Calculated properties

| formula | space group | case | functional | result |
|---|---|---|---|---|
| scrutinyite-type tin dioxide | - | -2.25% axial strain in the [100] direction | DFT (r2SCAN) | energy relative to the unstrained cell 2.841 meV/atom; uniaxial stress, positive in tension -3.297 GPa |
| monoclinic Mg2CdZnO4 | C2/m | -2% (100) biaxial strain | CHGNet 0.3.0 (machine-learned potential) | energy relative to the unstrained cell 5.453 meV/atom; mean in-plane stress, positive in tension -4.312 GPa |
| orthorhombic LaGaO3 (lanthanum gallate) | Imma | +0.75% axial strain in the [001] direction | MACE-MPA-0+D3(BJ) (machine-learned potential) | energy relative to the unstrained cell 0.543 meV/atom; uniaxial stress, positive in tension 1.955 GPa |
| tetragonal ordered Ta0.5Nb0.5Co3 | P4/mmm | +1% axial strain in the [100] direction | MACE-MPA-0 (machine-learned potential) | energy relative to the unstrained cell 0.802 meV/atom; uniaxial stress, positive in tension 2.118 GPa |
| cubic C (carbon) | Fd-3m | +3.6% (001) biaxial strain | LCBOP (force field) | energy relative to the unstrained cell 47.48 meV/atom; mean in-plane stress, positive in tension 34.11 GPa |
| rhombohedral TaNbVC2 | R3m | under uniaxial strain of +2.25% in the [0001] direction, other dimensions fixed | PET-OMAD-S (machine-learned potential) | energy relative to the unstrained cell 7.236 meV/atom; uniaxial stress, positive in tension 8.377 GPa |
| Ga2CS | R3m | -2% uniaxial strain along [0001] | DFT (PBEsol) | energy relative to the unstrained cell 3.518 meV/atom; uniaxial stress, positive in tension -3.329 GPa |
| rhombohedral NiAl6 | R-3m | -3.6% (0001) biaxial strain | EAM (force field) | energy relative to the unstrained cell 22.01 meV/atom; mean in-plane stress, positive in tension -7.387 GPa |
| BN (boron nitride) | - | two-dimensional crystal, +2.4% in-plane biaxial strain | Tersoff (force field) | energy relative to the unstrained cell 33.02 meV/atom; mean in-plane stress, positive in tension 7.705 N/m |
| orthorhombic GeS | Pnma | -2% uniaxial strain along [010] | rev-vdW-DF2 | energy relative to the unstrained cell 1.374 meV/atom; uniaxial stress, positive in tension -1.155 GPa |
| TiSO5 | Pnma | -0.8% biaxial strain in the (100) plane | DFT (PBE) | energy relative to the unstrained cell 1.143 meV/atom; mean in-plane stress, positive in tension -1.293 GPa |
| trigonal ordered In0.25Ga0.75S | P3m1 | +1.5% axial strain in the [1-100] direction | DFT-LDA | energy relative to the unstrained cell 1.420 meV/atom; uniaxial stress, positive in tension 1.399 GPa |
| orthorhombic ordered Hf0.25Ti0.75O2 | Cmmm | -1.5% axial strain in the [010] direction | PET-OMat-S (machine-learned potential) | energy relative to the unstrained cell 3.192 meV/atom; uniaxial stress, positive in tension -6.170 GPa |
| Nb3MoO8 | Cmmm | -2% biaxial strain in the (100) plane | SevenNet-0 (machine-learned potential) | energy relative to the unstrained cell 13.44 meV/atom; mean in-plane stress, positive in tension -9.291 GPa |
| hexagonal Pt2Si3 | P63/mmc | +1.6% (0001) biaxial strain | PET-MAD-S 1.6 (machine-learned potential) | energy relative to the unstrained cell 6.416 meV/atom; mean in-plane stress, positive in tension 3.947 GPa |
| rhombohedral ordered SnS1.75Se0.25 | R3m | -0.75% axial strain in the [1-100] direction | DFT (PBE) | energy relative to the unstrained cell 0.294 meV/atom; uniaxial stress, positive in tension -0.464 GPa |
| tetragonal NiO (nickel oxide) | P42/mmc | -1% axial strain in the [100] direction | DFT (PBE) | energy relative to the unstrained cell 0.690 meV/atom; uniaxial stress, positive in tension -2.203 GPa |
| tetragonal Mn6PtNiN2 | P4/mmm | +1.2% (001) biaxial strain | PET-OMat-S (machine-learned potential) | energy relative to the unstrained cell 2.354 meV/atom; mean in-plane stress, positive in tension 2.835 GPa |
| CsH2SbO4 | P21 | -1.5% biaxial strain in the (001) plane | DFT (PBE) | energy relative to the unstrained cell 1.116 meV/atom; mean in-plane stress, positive in tension -0.551 GPa |
| ordered W0.75Mo0.25S2 | - | two-dimensional crystal, uniaxially strained in-plane by -2%, normal to a shortest lattice vector | GFN1-xTB (tight binding) | energy relative to the unstrained cell 4.077 meV/atom; uniaxial stress, positive in tension -2.228 N/m |
| rhombohedral Sc6InN7 | R-3m | under uniaxial strain of +2.25% in the [11-20] direction, other dimensions fixed | PET-OMat-S (machine-learned potential) | energy relative to the unstrained cell 6.821 meV/atom; uniaxial stress, positive in tension 8.082 GPa |
| Al2PAs | P3m1 | -1% biaxial strain in the (0001) plane | DFT (r2SCAN) | energy relative to the unstrained cell 2.565 meV/atom; mean in-plane stress, positive in tension -1.927 GPa |
| orthorhombic ordered Si0.5Ge0.5 | Pmma | -3% biaxial strain parallel to (010), zero out-of-plane strain | DFT (PBEsol) | energy relative to the unstrained cell 26.13 meV/atom; mean in-plane stress, positive in tension -6.807 GPa |
| trigonal In2GaAlN4 | P3m1 | under uniaxial strain of +2.4% in the [0001] direction, other dimensions fixed | PET-MAD-S 1.6+D3(BJ) (machine-learned potential) | energy relative to the unstrained cell 7.798 meV/atom; uniaxial stress, positive in tension 7.824 GPa |